Task: estimate the r2SCAN result for HfTaGa in Ima2.
Answer: dNN(Ga–Ga) 2.58 Å, distance between the nearest tantalum and gallium atoms 2.74 Å and distance between the nearest hafnium and gallium atoms 2.76 Å

Task: estimate the r2SCAN+rVV10 result for C₁₀H₂I₂O₂S₂ in P2₁/c.
Answer: distance between the nearest carbon and hydrogen atoms 1.08 Å, distance between the nearest carbon and oxygen atoms 1.23 Å, dNN(C–C) 1.38 Å, distance between the nearest carbon and sulfur atoms 1.71 Å and distance between the nearest carbon and iodine atoms 2.06 Å

Q: What does r2SCAN give for Y4Mg3Rh in P4/mmm?
A: The distance between the nearest yttrium and rhodium atoms is 3.01 Å and the distance between the nearest yttrium and magnesium atoms is 3.27 Å.

Task: estimate the r2SCAN result for Hf4Ti2In3 in C2/m.
Answer: distance between the nearest titanium and indium atoms 2.95 Å, distance between the nearest hafnium and titanium atoms 2.97 Å and distance between the nearest hafnium and indium atoms 2.99 Å